Simulation summary

formula  space group  system  theory  remark  result
ReMoS4  -  sheet, +1.6% uniaxial strain in its plane, at right angles to a shortest lattice vector, other dimensions held  PBE  -  electronic density of states near the Fermi level (within about 0.2 eV) 0.498 states/eV per atom
ordered Sn$_{0.5}$Si$_{0.5}$O$_2$  #113  (001) in-plane biaxial strain of -0.75%  rigid-ion Morse (force field)  -  E(ε) − E(0) 1.631 meV per atom; mean in-plane stress σ$_∥$ (positive = tensile) -3.518 GPa
PtPdSi$_2$  #11  (010) in-plane biaxial strain of -3%  optB88-vdW  -  cell volume per atom 15.0 A^3/atom
LaFe$_3$B$_4$O$_{12}$  #155  (0001) in-plane biaxial strain of -0.75%  r²SCAN  not the ground state; doubtful  reciprocal of the direction-averaged inverse hole effective mass 2.516 m_0
HfScTi2Si4  Pm  -  PBEsol  -  cell volume per atom 15.8 A^3/atom
CuAgB$_2$C$_2$  #164  -  vdW-DF-cx  -  calculated energy band gap 0.00 eV
ordered Al$_{1.75}$Ga$_{0.25}$NP  #6  -  PET-OMat-S (machine-learned potential)  -  cell volume per atom 15.2 A^3/atom
SnC  #186  initial space group P63mc  r2SCAN+rVV10  -  cell volume per atom 16.0 A^3/atom